{"formula": "GaAl", "sg": "R-3m", "case": "-1% biaxial strain in the (0001) plane", "xc": "rSCAN", "remark": "doubtful: the k-mesh, or the interpolation on it, may be too coarse", "E_strained − E_unstrained [meV per atom]": 1.618, "mean in-plane normal stress in the tension-positive convention [GPa]": -1.512}
{"formula": "cubic indium nitride", "case": "biaxially strained by -2.4% in the (001) plane", "xc": "PBE", "E_strained − E_unstrained [meV per atom]": 7.985, "mean in-plane normal stress in the tension-positive convention [GPa]": -3.357}
{"formula": "Al₂PAs", "sg": "R3m, no. 160", "case": "biaxially strained by +4.5% in the (0001) plane", "xc": "PET-MAD-S 1.6 (machine-learned potential)", "E_strained − E_unstrained [meV per atom]": 42.04, "mean in-plane normal stress in the tension-positive convention [GPa]": 6.534}
{"formula": "Zn2SnSiO6", "sg": "R3", "case": "+0.8% biaxial strain in the (0001) plane", "xc": "rigid-ion Morse (force field)", "E_strained − E_unstrained [meV per atom]": 1.728, "mean in-plane normal stress in the tension-positive convention [GPa]": 3.365}
{"formula": "BeTeO4", "sg": "I-4", "case": "+3.6% shear strain between [100] and [001]", "xc": "r²SCAN", "E_strained − E_unstrained [meV per atom]": 1.172, "τ [GPa]": 0.708}
{"formula": "V₂CrTa₂N₅", "sg": "P3m1, no. 156", "case": "+1% [0001] uniaxial strain, lateral dimensions fixed", "xc": "CHGNet 0.3.0 (machine-learned potential)", "E_strained − E_unstrained [meV per atom]": 1.316, "uniaxial stress (tension positive) [GPa]": 4.105}
{"formula": "CSi7", "sg": "Pm", "case": "-3% uniaxial strain along [100]", "xc": "Tersoff (force field)", "E_strained − E_unstrained [meV per atom]": 10.14, "uniaxial stress (tension positive) [GPa]": -6.373}
{"formula": "Co₂LiS₂O₂", "sg": "Cm, no. 8", "case": "biaxially strained by +2.4% in the (001) plane", "xc": "PBEsol", "E_strained − E_unstrained [meV per atom]": 5.875, "mean in-plane normal stress in the tension-positive convention [GPa]": 3.604}
{"formula": "ZrVMn", "sg": "Imma", "case": "-0.75% uniaxial strain along [010]", "xc": "MACE-MPA-0 (machine-learned potential)", "E_strained − E_unstrained [meV per atom]": 0.410, "uniaxial stress (tension positive) [GPa]": -1.126}
{"formula": "Ga₃InSe₄", "sg": "Cm, no. 8", "case": "(100) plane strained biaxially by +1.6%, remaining dimensions unchanged", "xc": "rev-vdW-DF2", "E_strained − E_unstrained [meV per atom]": 3.765, "mean in-plane normal stress in the tension-positive convention [GPa]": 1.511}
{"formula": "In₅CuO₈", "sg": "F4̄3m, no. 216", "case": "+1.5% [001] uniaxial strain, lateral dimensions fixed", "xc": "MACE-MPA-0 (machine-learned potential)", "E_strained − E_unstrained [meV per atom]": 1.492, "uniaxial stress (tension positive) [GPa]": 2.256}
{"formula": "2H-WSSe", "sg": "P63mc", "case": "+1.8% shear strain between [0001] and [11-20]", "xc": "PBE+D3(BJ)", "E_strained − E_unstrained [meV per atom]": 0.425, "τ [GPa]": 0.409}